K2TaNbO6 (Pmm2) by PBE (remark: doubtful: the cell's symmetry or starting geometry may have kept it from a lower structure) -> mean nearest-neighbour (NN) spacing 2.119 Å, shortest Nb nearest-neighbour distance 1.856 Å, distance from niobium to the furthest atom in its first coordination sphere 2.250 Å
CoNiSn2 (Pmm2), +2.4% uniaxial strain along [100], other dimensions held by PBE -> mean nearest-neighbour (NN) spacing 2.561 Å, shortest Co nearest-neighbour distance 2.562 Å, distance from cobalt to the furthest atom in its first coordination sphere 3.085 Å